Simulation summary

## OH-terminated amorphous InGaZnO4 (6.9 OH nm⁻²), surface Ga atom (bonded to 4 O, and to F of the adsorbate; 1.8 Å below the adsorbate-free surface's top heavy atom) beside reacted NF3 (split into FNO (with O from the slab, with no bond to the surface), F (on Ga and Zn) and F (on Ga)), adsorbed at an areal density of 0.86/nm²
r2SCAN ΔSCF on r2SCAN+rVV10 geometries results
remark: its lab check passed, but had no case like this; one small patch, and a learned potential made the glass; the surface is metastable, as it has a lower form; other products may be lower
ΔE_B(Ga 2p3/2) relative to the substrate line: 0.93 eV
initial-state contribution to the substrate-referenced gallium 2p3/2 binding-energy shift: 0.42 eV
core-hole screening contribution to the Ga 2p3/2 BE shift relative to the substrate signal: 0.51 eV

## a 2-atom Pt cluster on bare α-Al2O3(0001), unreacted with the surface
PBEsol results
remark: the same calculation in r2SCAN+rVV10 missed its lab check; the flat form isn't level
energy of the heaped or upright form less the flat-lying form: 0.73 eV

## Si4O5N2 with an amorphous structure, one HCl molecule, min.-energy site, 1 cell, d(center–nearest atom) = 2.81 Å in pristine glass, min. contact d(H···O) = 1.69 Å
r2SCAN on r2SCAN+rVV10 geometries results
remark: not checked against measurements; a learned potential made the glass; for the intact gas, which may also react with the glass
incorporation energy relative to the isolated gas species (negative if bound): 0.09 eV

## elementary step SiCl2N(CH3)2* → SiClN(CH3)2* + Cl* on Si-terminated MoSi2(10-11) (hexagonal phase)
harmonic transition-state theory on optB88-vdW//rev-vdW-DF2 results
remark: the same calculation in rev-vdW-DF2 missed its lab check on barriers
log10 of the rate constant of the forward reaction in s⁻¹ at 200 °C: 9.3
log10 of the rate constant of the forward reaction in s⁻¹ at 300 °C: 10.0
log10 of the rate constant of the forward reaction in s⁻¹ at 400 °C: 10.4
log10 k_b (s⁻¹ per site, unit coverages) at 300 °C: 5.3

## adsorbed Ti[N(CH3)2]4 on the aluminum-terminated (110) surface of Al3Ti
detailed balance with unit sticking on rev-vdW-DF2 results
remark: this method missed its lab check on binding energies
log₁₀ of the desorption rate coefficient in s⁻¹ at 200 °C: 7.8
log₁₀ of the desorption rate coefficient in s⁻¹ at 300 °C: 10.5
log₁₀ of the desorption rate coefficient in s⁻¹ at 400 °C: 12.3

## Hf(NMe2)4 adsorbed on bare rutile TiO2(110), coverage 0.87 per nm², reacted: split into HfC6H18N3 (on O and Ti) and C2H6N (on Ti), 1 Hf-N bond opened
RPBE-D3//r2SCAN+rVV10 results
remark: not checked against measurements; depends on the slab's thickness; other products may be lower
adsorption energy with surface reaction, referenced to the gas-phase molecule (exothermic negative): -3.51 eV

## silicon (Si), silicon vacancy (Vac_{Si}), μ_tot(q = +2) = 0 μB, μ_tot(q = +1) = 1 μB
HISS results
remark: may be wrong, to judge by measurements
mass-weighted atomic displacement between the relaxed +2 and +1 charge states: 1.32 amu^½ Å
largest single-atom relaxation between charge states +2 and +1: 0.12 Å

## gas-phase dissociative electron attachment e⁻ + SeH(OEt) → Se(OEt) + H⁻
PBE0-D3(BJ)//ωB97X-D3(BJ) results
remark: not checked against measurements
thermochemical threshold at 0 K: 2.29 eV

## Si0.5Ge0.5(001) 2×1, H-covered, strained to Si, −2.0%, reaction Ge2H6(g) + H* → GeH3* + GeH4(g) (exchange with a surface group; the molecule's Ge atom gives one of its own H atoms to the leaving group, and takes the surface's) at a surface Si atom, cell cross-section 2.36 nm² parallel to the surface
transition-state theory on HSE06-D3(BJ)//r2SCAN+rVV10 results
remark: not checked against measurements; a lower path may exist; one random arrangement of the alloy
lg(r/s⁻¹) per free surface site, gas → TS, 1 Torr, 400 °C: -7.5
lg(r/s⁻¹) per free surface site, gas → TS, 1 Torr, 600 °C: -5.1
lg(r/s⁻¹) per free surface site, gas → TS, 1 Torr, 800 °C: -3.6
lg(r/s⁻¹) per free surface site, gas → TS, 1 Torr, 1000 °C: -2.5
log10 of the rate constant in s⁻¹ from the adsorbed state at 400 °C: -0.4
log10 of the rate constant in s⁻¹ from the adsorbed state at 600 °C: 2.8

## aqueous conversion of [In(C4H4O6)(H2O)4]⁺ (octahedral, singlet, ligand bound by 1 alcohol O and 1 carboxyl O, protonated at alcohol O and carboxyl O) to [In(C4H5O6)(OH)(H2O)4]⁺ (octahedral, singlet, ligand bound by 1 carboxyl O, protonated at alcohol O ×2 and carboxyl O), balanced by liquid water; ligand, in any protonation state: L-tartrate
LC-ωPBE-D3(BJ)/SMD//B3LYP-D4 with no outer waters results
remark: not checked against measurements
change in standard Gibbs free energy at 25 °C: 21.9 kJ/mol

## bare (001) surface of the monoclinic polymorph of HfO2, ordered monolayer of the phosphonic acid C18H39O3P (R-PO(OH)2 → RPO3H* + H*, R = octadecyl, H* on a surface anion), coverage 3.79 molecules nm⁻², 1 per surface cell
rev-vdW-DF2 results
remark: this kind of calculation missed its lab check; such changes were mostly too negative
change in work function after coating, taken as the vacuum-level step with band bending neglected: -1.55 eV

## alpha-quartz SiO2 (space group P3221), F on O's site next to a vacancy of Si, charge -1, atom: F with 1 Si at 1.58 Å, part of the defect
HSE06 ΔSCF on r2SCAN geometries results
remark: such values missed their lab check, which had only other elements
ΔE_B(F 1s) relative to F_O (q = +1): -4.59 eV

## calcium monosilicide (CaSi) (space group No. 63), 0.2 at.% Ca-rich
r2SCAN + dilute-defect thermodynamics results
remark: this method missed its lab check on diffusion in compounds; uses lower magnetic states in which it wasn't relaxed
total effective barrier to diffusion via V_Ca in the a direction at 300 °C, formation and migration included: 4.03 eV
apparent activation energy of a-axis diffusion by the Ca interstitial mechanism at 300 °C, including defect formation and migration: 3.27 eV

## the gas-phase reaction TiCp(OMe)3 + HF → TiF(OMe)3 + CpH
transition-state theory on CCSD(T)//PBE0-D3(BJ) results
remark: not checked against measurements; the barrier from the reactants' complex may be much higher
log10 of the rate per molecule in s⁻¹ at a co-reactant partial pressure of 100 Pa and 200 °C: -4.3
log10 of the rate per molecule in s⁻¹ at a co-reactant partial pressure of 100 Pa and 300 °C: -3.1
log10 of the rate per molecule in s⁻¹ at a co-reactant partial pressure of 100 Pa and 400 °C: -2.2

## YAu2 (space group I4/mmm)
PBEsol + Boltzmann transport results
remark: the same calculation in r2SCAN missed its lab check
electron-phonon resistivity at 673 K along [100]: 25.0 μΩ-cm
phonon-limited electrical resistivity along c at 673 K: 21.0 μΩ-cm
direction-averaged phonon-limited resistivity at 673 K: 23.5 μΩ-cm

## gaseous GaMe(OMe)2⁺, doublet, rearranged, cation of: dimethoxo(methyl)gallium
ωB97X-D3(BJ) results
Hirshfeld charge on Ga: 0.76 e
Hirshfeld ρ_s(Ga): 0.03

## Al3Y (space group No. 194)
r2SCAN + defect scattering theory results
remark: not checked against measurements; this defect holds the excess only below a site fraction of about 9e-10 at 400 °C
residual resistivity per at.% excess Y in the dilute limit, with Al vacancies as the compensating defect: 153 μΩ-cm

## the reaction Ir(acac)* → Ir(CH3C(O)CC(CH3)O)* + H* on Ir(211), acac: acetylacetonate
optB88-vdW//rev-vdW-DF2 results
remark: the same calculation in rev-vdW-DF2 missed its lab check
activation energy (E_a) relative to the adsorbed reactant state: 0.80 eV

## clean tungsten (110) surface, reaction [C8H20NSi]* + HfCp(NMe2)3 → NMe2* + [C8H20NSi]Hf(C5H5)(NMe2)2* (HfCp(NMe2)3 = (cyclopentadienyl)tris(dimethylamido)hafnium) at a full inhibitor layer of butyl(dimethylamino)dimethylsilane (bound by SiMe2(nBu)(NMe2) → SiC8H20N* + ½ H2; 2.0 per nm²), cell footprint 1.48 nm²
r2SCAN+rVV10 results
remark: not checked against measurements; a structure isn't fully relaxed; from a constrained structure, not a true saddle
energy of the transition state with respect to the separated reactants: 3.52 eV
reaction barrier from the adsorbed state: 4.52 eV

## isolated system of one neutral fluorine atom and one neutral selenium atom, collision: head-on, energy: CM frame, electronic state: lowest found
scalar-relativistic PBE0 results
remark: not checked against measurements
r_min(E = 1000 eV): 0.4244 Å
r_min(E = 3000 eV): 0.2772 Å

## monoclinic zirconia (space group No. 14), interstitial fluorine atom (F_{i}), total spin moment of 1 μB in the 0 charge state and 0 μB in the -1 charge state, with a metastable structure in the 0 charge state
r2SCAN results
remark: such energies were too low in their lab check
E_em for electron capture at q = 0 (vertical, if radiative): 2.10 eV

## amorphous In-Ga-Zn oxide (In:Ga:Zn = 3:1:2), In atom (with a share of the trapped electrons; neighbours O at 2.16, 2.20, 2.30 and 2.37 Å; nearest metal In at 2.81 Å; 4.07 Å from the defect) at interstitial H (charge -1; as a hydroxyl; nearest metals In at 2.6 Å, In at 2.7 Å, In at 3.0 Å, In at 3.0 Å and In at 3.1 Å)
HSE06 on r2SCAN geometries results
remark: such values missed their lab check, which had only other elements; a learned potential made the glass; the structure isn't a minimum in HSE06; it may ionize in a larger cell; metals trap two of the electrons, and in HSE06 such forms are almost never as stable as charge +1; includes a lasting rearrangement of the glass
C_Q(¹¹⁵In): 279 MHz
asymmetry parameter of the nuclear quadrupole interaction: 0.83

## CH2CHOH on Ni(111)
optB88-vdW//rev-vdW-DF2 results
remark: the same calculation in rev-vdW-DF2 missed its lab check
ΔE_ads (negative for stable adsorption): -0.99 eV
E_f [CH4(g)/H2O(g)/H2(g) reference]: 1.92 eV

## LuOs2Si2 (space group No. 139)
LAK results
remark: not checked against measurements
product of bulk resistivity and electron mean free path for current along a, with constant mean free path: 13.2 ×10⁻¹⁶ Ω m²
ρλ along the c axis at constant λ: 9.73 ×10⁻¹⁶ Ω m²
(ρ₀λ)_avg, average over transport directions, constant mean free path: 11.8 ×10⁻¹⁶ Ω m²